First-principles data

[PBEsol] IrPtB4 (Pmm2): V/N = 10 A^3/atom
[rVV10] Re2SSe2Te (P-1): V/N = 22 A^3/atom
[r2SCAN] Cu3PtZn (C2/c): V/N = 13 A^3/atom
[r²SCAN+rVV10] Ba2NiN2 (I4/mmm): V/N = 21 A^3/atom
[SevenNet-0 (machine-learned potential)] Ruddlesden-Popper Fe2O6Sr3 (I4/mmm) (remark: not the ground state): V/N = 14 A^3/atom
[HSE06] CsCuF3 (I4/mcm): V/N = 17 A^3/atom
[PBEsol] As2LaPd2Sr (P-3m1): V/N = 22 A^3/atom
[HSE06] AuPd3Sr4Zn4 (Pm): V/N = 23 A^3/atom
[rigid-ion Morse (force field)] ScCrO3 (Pnma) (remark: not the ground state): V/N = 10 A^3/atom
[r2SCAN] CoGa3Ni2 (P4/mmm): V/N = 12 A^3/atom
[r2SCAN] CaSc2Zn9 (C2/m): V/N = 17 A^3/atom
[N12] CsH4Pd2Rb3 (Amm2): V/N = 25 A^3/atom
[SevenNet-l3i5 (machine-learned potential)] B4Co3Ni (Cm): V/N = 8 A^3/atom
[r2SCAN] CaCo3MgO8 (Cm): V/N = 10 A^3/atom
[LDA] Ga2Se3TeZn (C2): V/N = 25 A^3/atom
[r2SCAN] CaCu4MgSe6Si2Te2 (Cm): V/N = 24 A^3/atom
[r2SCAN] AlTe2Y6 (P-62m): V/N = 28 A^3/atom
[r²SCAN+D3(BJ)] C14N2H6SeS (P1): V/N = 11 A^3/atom
[MACE-MPA-0 (machine-learned potential)] HfPd4Pt2Sc (P-4m2): V/N = 16 A^3/atom
[MACE-MPA-0 (machine-learned potential)] Co2Nb3Rh (Cm): V/N = 15 A^3/atom
[PBEsol+D3(BJ)] BaGeP2 (I-42d): V/N = 24 A^3/atom
[r²SCAN+D3(BJ)] HfS4Zr (C2/m): V/N = 23 A^3/atom
[PBEsol] Nb3CN2 (P21) (remark: doubtful: it relaxed to a cell whose proportions differ from the given one's by over 8%): V/N = 11 A^3/atom
[r²SCAN+D3(BJ)] Al5GaSe6 (Cm): V/N = 25 A^3/atom